DFT results

According to OFR2, the point defect Pd_Fe⁰ (next to 3 Fe, 8 Ni and 1 Pd) in Fe4 Ni7 Pd1 (P-1) (supercell of 24 atoms) has a DOS near EF (about ±0.4 eV) of 0.927 states/eV per atom, a spin polarization around the Fermi energy of -62.31 %, a M_tot per cell of 30.07 Bohr magnetons and a largest on-site spin moment of 2.894 Bohr magnetons. At the PET-OMat-S (machine-learned potential) level, the vacancy-ordered double perovskite Cs2TeCl6(111) surface (6.0 Å thick) shows a γ_surf of 0.04 J m-2. At the DFT (LDA) level, the Bi2 Cd1 K4(11-20) surface (R-3m) (9.1 Å thick) shows an E_vac − E_CBM of 3.16 eV. According to DFT (r2SCAN), Au substituting for Pd in ErPdSb (F-43m) (1 in 8) has a DOS near EF (about ±0.4 eV) of 1.326 states/eV per atom, a spin polarization around the Fermi energy of -95.94 %, a M_tot per cell of 22.89 Bohr magnetons and a largest on-site spin moment of 2.863 Bohr magnetons. At the DFT (PBEsol) level, Al1 Ga2 Sr1 (Pnma) (remark: without LO-TO splitting) shows a highest optical phonon frequency at Γ of 293 cm^-1. According to hybrid DFT (HSE06), Rb2MnBr4 (I4/mmm) has a calculated widest gap in the density of states around EF of 4.517 eV, a calculated electronic gap between occupied and empty levels of 4.517 eV and a largest on-site spin moment of 4.630 Bohr magnetons. At the DFT (PBEsol) level, the (100) surface of TiRh2Si (I4/mmm) (3.9 Å film) shows a γ_surf of 2.30 J m-2. According to r2SCAN+SOC, Ru3 W1 (I4/mmm) has a cell volume per atom of 14.1 Å^3/atom. At the PET-OMat-S (machine-learned potential) level, the point defect Mn_Nb in A15 Nb3Te (1-in-24 replacement) shows a substitutional energy of 0.86 eV. At the r2SCAN+rVV10 level, the point defect Te_Se in plumboselite (Pb3SeO5) (Cmc21) (1-in-4 replacement) shows a cell length a of 10.61 Å, a cell parameter along the b axis of 10.70 Å, a lattice parameter c of 5.733 Å, an average distance from the impurity site to the 3 nearest atoms of 1.871 Å and an atomic volume change ΔΩ/Ω0 of 1.417 %. At the DFT (PBEsol) level, ordered Mg0.5Zn0.5O (Pmma) shows a cell volume per atom of 9.5 Å^3/atom. At the HSEsol level, the point defect V_Ca⁰ (site 2 of 2) in Ca2 Pd1 Sr1 Y1 (P4/mmm) (supercell of 30 atoms) shows a DOS near EF (about ±0.4 eV) of 0.755 states/eV per atom.